According to r2SCAN, Feᵢ diffusion in ordered zincblende Si₀.₅Ge₀.₅ (q=+1, unpaired electrons: 3) (remark: The search reached its limit of time before it had tried every likely hop, so a lower path is likelier than usual) has a barrier to long-range migration in 3D of 0.61 eV.
According to r2SCAN with HSE06 band edges, the Te_Sb defect in stibiocolumbite (NbSbO₄) has a ZPL (h⁺ capture at q = -1) of 2.26 eV, a Franck–Condon shift for hole capture at charge -1 of 0.82 eV, a mean phonon energy ħω for hole capture at q = -1 of 51 meV, a classical barrier ΔE_b for non-radiative hole capture in the -1 charge state of 0.64 eV, an emission peak energy for radiative hole capture in charge state -1 of 1.44 eV and a free-to-bound emission linewidth at 300 K (hole capture in charge state -1) of 0.55 eV.
According to r2SCAN, Al on Zr's site next to Ti on Hf's site in HfZrO4 (Pc) (an ordered alloy) has a pairing energy (positive if bound) for Al_Zr× + Ti_Hf× -> (Al_Zr-Ti_Hf)× of 0.16 eV, a pairing energy (positive if bound) for Al_Zr′ + Ti_Hf× -> (Al_Zr-Ti_Hf)′ of 0.20 eV, a pairing energy (positive if bound) for Al_Zr′ + Ti_Hf′ -> (Al_Zr-Ti_Hf)′′ of -0.03 eV and a pairing energy (positive if bound) for Al_Zr′ + Ti_Hf′′ -> (Al_Zr-Ti_Hf)′′′ of -0.12 eV.
At the r2SCAN+U level, a (11-1)-oriented surface of monoclinic WSi₂O₆ (C2/c) (O-terminated, with Si beneath, from the bulk band edges) shows an E_vac − E_VBM of 6.98 eV.
At the r2SCAN+rVV10 with HSE06 band edges level, the Ho_Hg defect in tetragonal MgHgCd₂Se₄ (I-42m) (remark: 4f levels left out) shows a (1+/0) defect level above the top of the valence band of 1.59 eV and a (1+/0) defect level below the bottom of the conduction band of 0.01 eV.
According to r2SCAN, a (001)-oriented surface of orthorhombic HoNiGe₂ (Cmcm) (HoNiGe₂-terminated, with HoNiGe₂ beneath) has an outward displacement of the outermost Ho atoms relative to the slab centre of -0.18 Å and an outward displacement of the outermost Ni atoms relative to the slab centre of -0.06 Å.
According to r2SCAN, a (114)-oriented surface of tetragonal Mn₃Co₄Al (I4/mmm) (Mn₃Co₄Al-terminated, with Mn₃Co₄Al beneath) has an outward displacement of the outermost Co atoms relative to the slab centre of 0.07 Å, an outward displacement of the outermost Mn atoms relative to the slab centre of -0.04 Å and an outward displacement of the outermost Al atoms relative to the slab centre of -0.08 Å.
At the HSE06 level, a (101)-oriented surface of tetragonal Ga₂TeSe₄ (I4/m) (Se-terminated, with Ga beneath, from the bulk band edges) shows an E_vac − E_VBM of 6.06 eV.
At the r2SCAN level, a (112)-oriented surface of scheelite strontium tungsten oxide (O-terminated, with O beneath) shows a filled surface-state level above E_v of 0.34 eV and a half the trace of the surface stress tensor (tensile positive) of 0.4 N/m.
According to r2SCAN, F migration by the interstitial mechanism in TiO2 (rutile, charge -1) (remark: In r2SCAN a form with the displaced host atom further from the guest, or the host further rearranged, lies up to 0.2 eV below the lowest compact form; this method missed its lab check) has an E_m along [0 0 1] of 0.26 eV.
At the r2SCAN with HSE06 band edges level, the Si_Al defect in rhombohedral ordered Ga₀.₅Al₀.₅F₃ (R-3) (remark: further charges may be stable) shows a (1+/0) defect level above the top of the valence band of 7.01 eV and a (1+/0) defect level below the bottom of the conduction band of 1.92 eV.
At the r2SCAN with HSE06 band edges level, the Va_F defect in cubic strontium nitride fluoride (Sr₂NF) (Fd-3m) shows a spectral width of the emission at T = 300 K (e⁻ capture, initial q = +1) of 0.42 eV.